Simulation summary

crystal, case, functional, remark, result
"Si(100)-(2×1), with one OH and one H on each dimer, and every OH on the same side of the row", "C atom (in a molecule with no bond to the surface; bonded to 3 C) of intact adsorbed benzaldehyde, coverage 0.85 per nm²", r2SCAN on r2SCAN+rVV10 geometries, "the surface is metastable, as it has a lower form; at best metastable, as a reacted form is lower", Q_Bader of C (ground state) -0.06 e
a shorted capacitor of wurtzite Ga0.67Sc0.33N (0001) between Al-ended RhAl(001) electrodes, "8 cation planes thick, ordered alloy with zigzag chains of the rarer cation, CsCl-type RhAl strained to fit the film, abrupt single-domain model", PBEsol with a finer k-mesh on r2SCAN+rVV10 geometries, the same calculation in HSE06 missed its lab check, electron Schottky barrier height with polarization pointing away from the interface 0.47 eV; n-type SBH (polarization into the interface) 1.63 eV; hole SBH at the interface on the tail side of the polarization vector 2.58 eV; hole barrier Φ_h at the interface with positive bound polarization charge 1.43 eV
α-cristobalite SiO2(101) with 4.9 single silanols per nm², "reaction O-As(OEt)2* + Sb(SiMe3)3 → O-As(OEt)(Sb(SiMe3)2)* + SiMe3(OEt) (ligand swap with a co-reactant; following O-H* + As(OEt)3 → O-As(OEt)2* + EtOH; the grafted As is bonded to one O of the surface), 1.63 nm² cell", ωB97M-V//r2SCAN+rVV10, not checked against measurements, "precursor-state adsorption energy before reaction (negative = bound) -0.90 eV; overall reaction energy, from separated reactants to separated products -0.78 eV; E(separated products, best site found) − E(separated reactants) -0.91 eV; ΔE_rxn from the separated reactants to the adsorbed products, prior to desorption -1.22 eV; desorption energy of the gas-phase product 0.44 eV"
"TaN(100) (cubic, clean, distorted)", "surface Ta atom (bonded to H and 5 N; 0.7 Å below the adsorbate-free surface's top heavy atom; one of 2 alike) beside intact adsorbed B2H6, surface concentration Γ = 0.65 nm⁻²", r2SCAN on r2SCAN+rVV10 geometries, "the thin slab distorts; the surface is metastable, as it has a lower form; at best metastable, as a reacted form is lower", "Q_Bader of Ta (ground state) 1.77 e; Bader charge on Ta in the core-hole state, including the charge of the hole 1.27 e"
a-In-Ga-Zn-O (In:Ga:Zn = 3:1:1) containing an H_i defect, "simulation cell of 168 atoms, sample ID 7", DD-PBE0 + transition-state theory with r2SCAN prefactors, "a learned potential made the glass; the activation energy is too high, to judge by measurements", base-10 logarithm of the defect diffusivity in cm²/s at 100 °C in the +1 charge state -17.4; base-10 logarithm of the defect diffusivity in cm²/s at 200 °C in the +1 charge state -14.0; base-10 logarithm of the defect diffusivity in cm²/s at 300 °C in the +1 charge state -11.7; base-10 logarithm of the defect diffusivity in cm²/s at 400 °C in the +1 charge state -10.1
clean W(110), "F atom (bonded to 2 W of the surface) of reacted ClF3 (split into Cl (on W) and 3 × F (on W)), surface concentration Γ = 0.88 nm⁻²", PBEsol ΔSCF on r2SCAN+rVV10 geometries, not checked against measurements; other products may be lower, "ΔE_B(F 1s) + Φ(adsorbate-free surface), relative to the average over 3 F bonded to Cl in gaseous ClF₃ -3.67 eV"
"reconstructed, F-bearing fluorinated wurtzite ZnO(10-10) after substitution of F for O (2.2 O sites per nm², 2 F per site)", "reaction O(surface) + F2(g) → 2 F(surface) + 1/2 O2(g), 1.34 nm^2 surface supercell", HSE06//r2SCAN+rVV10, "not checked against measurements; a rebuilt layer, which a real surface needn't reach", mean energy change of the reaction on going from zero to this coverage -3.73 eV
dissociative attachment of an electron to the isolated 1:1 tetrahydrofuran adduct of NbCl₅ to give the NbCl₅⁻ anion and free THF, thf: tetrahydrofuran, ωB97M-V//ωB97X-D3(BJ), not checked against measurements, thermochemical threshold at 0 K -2.40 eV